First-principles data

According to optB88-vdW//r2SCAN+rVV10, the reaction N-H* + MoCp2H2 → N-MoH2(C5H5)* + CpH (MoCp2H2 = bis(cyclopentadienyl)dihydridomolybdenum) on a-Si3N4 surface bearing 4.3 NH2 groups and 4.3 NH groups per nm² (1.16 nm² cell) (remark: r2SCAN+rVV10 missed its lab check on barriers; its edge-sharing tetrahedra may be unusually reactive; one patch of a glass that a learned potential made; the slab has a lower form) has an activation energy from the adsorbed state of 2.08 eV and a transition-state level, with the zero of energy at the separated reactants of 1.12 eV.
At the rev-vdW-DF2//r2SCAN+rVV10 level, the etch step (*Ge)2(*SiH)SiF + HF(g) + H2O(g) → (*Ge)(*SiH)SiF2 + *GeH + H2O(g) (HF breaking the Si-Ge back bond, with H2O as the proton's relay; Ge in place of two of the site's Si neighbours) on Si(100)(2×1)-H, one H atop each dimer atom (1.18 nm² cell) (remark: r2SCAN+rVV10 missed its lab check on barriers; a higher saddle may lie on the way; the saddle covers only a later part of the step) shows an activation barrier relative to the adsorbed state of 1.00 eV and a relative energy of the transition state, with the separated reactants as zero of 0.22 eV.
At the optB88-vdW//r2SCAN+rVV10 level, the reaction O-H* + Mo(cht)(CO)3 → O-Mo(CO)3(cht·H)* (Mo(cht)(CO)3 = tricarbonyl(cycloheptatriene)molybdenum) on methyl-functionalized amorphous SiO2 (model of SiOCH) with 2.8 Si-CH3/nm² and 1.4 OH/nm² (1.45 nm² cell) (remark: r2SCAN+rVV10 missed its lab check on barriers; a lower path may exist; a structure isn't fully relaxed; one patch of a glass that a learned potential made; the slab may have a lower form) shows an activation energy from the adsorbed state of 0.88 eV and a transition-state level, with the zero of energy at the separated reactants of -0.12 eV.
At the r2SCAN+rVV10 level, the reaction thiophene → C4H4S* (with its ring open) on clean Cu(111) (0.88 nm² cell) (remark: this method missed its lab check on barriers) shows an activation energy from the adsorbed state of 0.58 eV and a transition-state level, with the zero of energy at the separated reactants of -0.26 eV.
At the RPBE//r2SCAN+rVV10 level, the reaction SiHCl3(g) → SiHCl2* + Cl* (dissociative adsorption; SiHCl2 goes to the Ge atom and Cl to the Si atom) at neighbouring atoms of two dimers in one row (bare Si and bare Ge) on Si(001)-(2×1) with all other surface sites capped by H (2.36 nm² cell) (remark: r2SCAN+rVV10 missed its lab check on barriers) shows an activation barrier relative to the adsorbed state of 0.20 eV, a ΔE‡ measured from the infinitely separated reactants of 0.45 eV, a ΔE‡_rev of 2.01 eV and a ΔE‡_overall, largest rise from any state to a subsequent one of 0.45 eV.
At the HSE06-D3(BJ)//r2SCAN+rVV10 level, the reaction O-H* + Ru(chd)(CO)3 → O-Ru(CO)3(chd·H)* (Ru(chd)(CO)3 = tricarbonyl(1,3-cyclohexadiene)ruthenium) on a-TiO2 (4.1 OH/nm²) (1.46 nm² cell) (remark: r2SCAN+rVV10 missed its lab check on barriers; one patch of a glass that a learned potential made) shows an activation energy from the adsorbed state of 0.92 eV and a transition-state level, with the zero of energy at the separated reactants of -0.20 eV.
According to HSE06-D3(BJ)//r2SCAN+rVV10, the reaction F* + SiMe3(NMe2) → NMe2* + SiMe3F (SiMe3(NMe2) = (dimethylamino)trimethylsilane) on amorphous Al2O3 bearing 7.2 fluorine atoms per square nanometer (1.11 nm² cell) (remark: r2SCAN+rVV10 missed its lab check on barriers; one patch of a glass that a learned potential made; other bonds change too; the slab has a lower form) has an activation energy from the adsorbed state of 1.88 eV and a transition-state level, with the zero of energy at the separated reactants of -0.03 eV.
According to r2SCAN+rVV10, the etch step SF6(g) → 3 F (each on 1 W) + SF3 (near the surface, with no covalent bond to it), where the SF3 is held as a cation (SF6 breaking its S-F bond) on bare W(110) (1.13 nm² cell) (remark: not checked against measurements) has an activation barrier relative to the adsorbed state of 0.15 eV, a relative energy of the transition state, with the separated reactants as zero of -0.12 eV, an activation barrier in the reverse direction of 4.16 eV and a max_(i<j) (E_j − E_i) along the reaction path of 0.15 eV.
According to ωB97M-V//r2SCAN+rVV10, the reaction Ru(EtCp)* + H2 → RuH* + EtCpH on amorphous Ta2O5 surface with 4.7 OH groups per nm² after bis(ethylcyclopentadienyl)ruthenium reacts with O-H* to form O-Ru(EtCp)* and release ethylcyclopentadiene (1.27 nm² cell) (remark: not checked against measurements; a lower path may exist; one patch of a glass that a learned potential made; the adsorbed molecule has a nearly broken bond; the saddle covers only part of the step; the slab has a lower form) has an activation energy from the adsorbed state of 1.59 eV.
At the RPBE//r2SCAN+rVV10 level, the reaction C (second layer) + Ge (top layer) → C (top layer) + Ge (second layer) (direct exchange between the top two layers; the two bonded atoms swap places directly, with no adatom or vacancy to help) on clean Ge(001) 2×1 (2.56 nm² cell) (remark: not checked against measurements) shows an activation barrier of 1.87 eV and a ΔE‡_rev of 1.84 eV.
At the rev-vdW-DF2//r2SCAN+rVV10 level, the etch step (*Ge)3GeH + H2O(g) + H2O(g) → (*Ge)3Ge(OH) + H2(g) + H2O(g) (H2O replacing H, with a second H2O as the proton's relay) on H-covered Ge(111) with one adatom bound to each topmost Ge (1.25 nm² cell) (remark: r2SCAN+rVV10 missed its lab check on barriers) shows an activation barrier relative to the adsorbed reactants of 1.45 eV, a transition-state energy minus the sum of the isolated reactant energies of 0.96 eV, a reverse barrier height measured from the adsorbed product state of 1.41 eV and an overall E_a (max. rise from any state to a later one, incl. desorption) of 1.45 eV.
According to r2SCAN+rVV10, the reaction O-H* + Hf(OtBu)4 → O-Hf(OtBu)3* + tBuOH (Hf(OtBu)4 = tetrakis(tert-butoxo)hafnium) at a full inhibitor layer of acetic acid (bound by AcOH + OH* → C2H3O2* + H2O; 6.7 per nm²), less one molecule per cell, on a-HfO2 (6.7 OH/nm²) (1.19 nm² cell) (remark: not checked against measurements; a higher saddle may lie on the way; a surface atom is drawn up, over an unknown barrier; an unconfirmed saddle; crowded by its periodic images; one patch of a glass that a learned potential made) has an activation energy from the adsorbed state of 1.24 eV.
According to r2SCAN+rVV10, the reaction PH2* → PH* + H* (decomposition of an adsorbed fragment; the group's H moves to a surface Si atom that is two bonds from its site, and its P atom bonds to a surface Si atom that is bonded to its site) at the two atoms of one dimer (Si-PH2 and Si-H) on otherwise clean Si(001)-2×1, with one P atom in the nearest like top site that isn't bonded to the site (2.36 nm² cell) (remark: this method missed its lab check on barriers; a bare dimer is flat rather than buckled in some state; a structure isn't fully relaxed; its electronic state is in doubt) has an activation barrier of 0.84 eV and a ΔE‡_rev of 1.06 eV.
According to rev-vdW-DF2//r2SCAN+rVV10, the etch step *AlCl + *Cl → AlCl2(g) (the Al is an adatom, and takes Cl from the terrace) on Cl-covered NiAl(110) (1.1 Cl/nm² on the terrace) (0.92 nm² cell) (remark: not checked against measurements; a higher saddle may lie on the way) has an activation barrier of 0.06 eV and an E_a,rev (from the adsorbed products) of 0.49 eV.
At the PBE0-D3(BJ) on r2SCAN+rVV10 geometries level, the reaction Si-O + H2O → Si-OH + H-O of one molecule with one Si-O bond in a-CaMgSi2O6 (at one 1.7 Å bond picked for a low transition state, with the attacked Si bonded to 5 O, and the leaving O to 2 Si at an angle of 126° to the bond) (remark: barely checked against measurements; a learned potential made the glass; other bonds change too; probably about 0.2 eV too low, to judge by coupled cluster on molecules; the search is unsure in glasses with a metal; includes the molecule's move from another atom, where it may react more easily) shows an energy barrier relative to the most stable pre-reaction complex at the bond of 0.43 eV.
At the r2SCAN+rVV10 level, the reaction PhNMe2 → C8H10N* + H* (by C-H scission, on the surface's metal atoms; PhNMe2 = N,N-dimethylaniline) on bare TiN(100) (1.16 nm² cell) (remark: this method missed its lab check on barriers) shows an activation energy from the adsorbed state of 1.63 eV and a transition-state level, with the zero of energy at the separated reactants of 0.19 eV.
According to RPBE//r2SCAN+rVV10, the reaction C6H17N2Si* + H2O → SiMe2(NMe2)2 + OH* at a full inhibitor layer of bis(dimethylamino)dimethylsilane (bound by SiMe2(NMe2)2 → SiC6H17N2* + ½ H2; 1.9 per nm²) on clean Ru(0001) (1.57 nm² cell) (remark: r2SCAN+rVV10 missed its lab check on layers' densities and losses; the reference surface relaxed to a lower form) has an activation energy from the adsorbed state of 0.91 eV, a transition-state level, with the zero of energy at the separated reactants of 1.15 eV, an energy of the adsorbed products relative to the separated reactants of 0.37 eV, an E(separated products) − E(separated reactants) of -1.75 eV and a desorption energy E_des of the gas-phase product of -2.12 eV.
According to HSE06-D3(BJ)//r2SCAN+rVV10, the etch step *Zr + *OH + HCl(g) → *Zr-Cl + H2O(g) (HCl turning OH into H2O; once the site has reacted with 1 HCl) on clean monoclinic ZrO2(-111) surface (1.33 nm² cell) (remark: not checked against measurements) has an activation barrier relative to the adsorbed state of 0.06 eV, a relative energy of the transition state, with the separated reactants as zero of -0.44 eV and an E_a,rev (from the adsorbed products) of 0.57 eV.
According to r2SCAN+rVV10, the reaction Ru(tmm)(CO)3 → Ru(tmm)(CO)3* (between the inhibitors; Ru(tmm)(CO)3 = tricarbonyl(trimethylenemethane)ruthenium) at a full inhibitor layer of (dimethylamino)trimethylsilane (bound by SiMe3(NMe2) → SiC5H14N* + ½ H2; 2.0 per nm²) on clean Mo(110) (1.54 nm² cell) (remark: not checked against measurements; its electronic state is in doubt; the inhibitors move aside, over an unknown barrier; the top may be a constrained point on the way into the layer) has an activation energy from the adsorbed state of 0.58 eV.
At the r2SCAN+rVV10 level, the etch step (*C)3Si(OH) + HF(g) → (*C)2SiF(OH) + *CH (HF breaking the Si-C back bond) on OH/4H-SiC(0001) (1 OH per surface Si site) (0.98 nm² cell) (remark: this method missed its lab check on barriers; on the hexagonally stacked one of this polytype's two terraces) shows an activation barrier relative to the adsorbed reactants of 3.46 eV, a transition-state energy minus the sum of the isolated reactant energies of 2.92 eV and a backward activation energy E_a,b of 1.59 eV.
According to HSE06-D3(BJ)//r2SCAN+rVV10, the reaction Mg(C5H5)2(g) → MgC5H5* + C5H5* (dissociative adsorption; MgC5H5 goes to the Ga atom and C5H5 to the P atom) at two top atoms that surface each other across a trough (bare Ga and bare P) on clean GaP(110) (1.25 nm² cell) (remark: r2SCAN+rVV10 missed its lab check on barriers; the saddle covers only part of the step) has an activation barrier relative to the adsorbed state of 0.94 eV, a ΔE‡ measured from the infinitely separated reactants of -0.39 eV, a reverse barrier (from the adsorbed state) of 0.35 eV and a ΔE‡_overall, largest rise from any state to a subsequent one of 0.94 eV.
At the rev-vdW-DF2 on r2SCAN+rVV10 geometries level, the reaction Y-O + H2O → Y-OH + H-O of one molecule with one Y-O bond in a-Y2Si2O7 (at one 2.31 Å bond picked as typical, with the attacked Y bonded to 7 O, and the leaving O to 1 Si and 2 Y at angles of 87° and 127° to the bond) (remark: barely checked against measurements; a learned potential made the glass; other bonds change too; probably about 0.2 eV too low, to judge by coupled cluster on molecules; the search is unsure in glasses with a metal; the highest of 2 saddles; the H passes by way of another atom; includes the molecule's move from another atom, where it may react more easily; the attacked bond doesn't fully break) shows an energy barrier relative to the most stable pre-reaction complex at the bond of 0.66 eV.
According to rev-vdW-DF2 on r2SCAN+rVV10 geometries, the reaction Se-Se + HF → Se-F + H-Se of one molecule with one Se-Se bond in amorphous GeSe2 (at the bond with the lowest transition state found) (remark: barely checked against measurements; a learned potential made the glass; probably about 0.2 eV too low, to judge by coupled cluster on molecules) has an energy barrier relative to the most stable pre-reaction complex at the bond of 1.32 eV.
At the HSE06-D3(BJ)//r2SCAN+rVV10 level, the reaction PH3(g) → PH2* + H* (dissociative adsorption) at the two atoms of one dimer (bare As and bare As) on clean GaAs(001)-c(4×4)β (the dimer is the middle one of its block, 1.28 nm² cell) (remark: r2SCAN+rVV10 missed its lab check on barriers) shows an activation barrier relative to the adsorbed state of 2.02 eV, a ΔE‡ measured from the infinitely separated reactants of 1.62 eV and a ΔE‡_overall, largest rise from any state to a subsequent one of 2.02 eV.